{"compound": "intermetallic TaAg2Ga3", "space_group": "No. 99", "system": "with the lattice vectors of TaAg2Al3", "method": "HSE06", "remark": "doubtful", "density of states within about 0.2 eV of the Fermi level [states/eV per atom]": 0.354}
{"compound": "TaV5Rh2", "space_group": "P-4m2", "method": "PBEsol", "lowest optical phonon at the zone centre (negative if imaginary) [cm⁻¹]": 121.9, "resistivity from phonons at 300 K (in the basal plane) [μΩ cm]": 33.14, "resistivity from phonons at 300 K (along c) [μΩ cm]": 32.76, "electron-phonon coupling constant λ": 0.361, "electrons' mean free path at 300 K [nm]": 4.813}
{"compound": "HoBa2SbO6", "space_group": "No. 225", "system": "under biaxial strain of -1.5% in the (001) plane", "method": "PBEsol", "remark": "not the ground state; doubtful: the cells may be in different spin or electronic states, so their differences needn't come from the stated change", "energy relative to the unstrained cell [meV/atom]": 18.87}
{"compound": "VNbO5 (vanadium niobium oxide)", "space_group": "No. 129", "method": "PET-OMat-S+D3(BJ) (machine-learned potential)", "remark": "without LO-TO splitting", "highest zone-center phonon frequency [cm-1]": 942}
{"compound": "intermetallic Pd3InCu2", "space_group": "No. 164", "method": "HSEsol+SOC", "volume [Å³/atom]": 14.7}
{"compound": "ordered Ge0.5Si2.5N4", "space_group": "No. 216", "system": "2 GPa", "method": "GFN1-xTB (tight binding)", "computed band gap [eV]": 3.86}
{"compound": "Ba2SiF8", "space_group": "No. 12", "method": "PBEsol+D3", "remark": "without LO-TO splitting", "highest zone-center phonon frequency [cm-1]": 787}
{"compound": "intermetallic AgIr2Sn2", "space_group": "No. 164", "method": "r²SCAN", "phonon-limited resistivity at 300 K [μΩ cm]": 14.0}
{"compound": "ordered AlP0.8Sb0.2", "space_group": "No. 44", "system": "with the lattice vectors of Ga5P4Sb", "method": "r²SCAN", "remark": "without LO-TO splitting", "highest zone-center phonon frequency [cm-1]": 453}
{"compound": "CuBC4N4", "space_group": "No. 215", "system": "-2.4% equibiaxial strain in (001), other strain components zero", "method": "PBEsol", "computed smallest direct gap [eV]": 3.533}
{"compound": "CdGa2HfO6 (cadmium gallium hafnium oxide)", "space_group": "No. 164", "method": "TASK", "mean electron effective mass [m_e]": 0.36}
{"compound": "InKFr2H2F4", "space_group": "No. 139", "method": "HSE06", "remark": "without LO-TO splitting", "highest zone-center phonon frequency [cm-1]": 1664}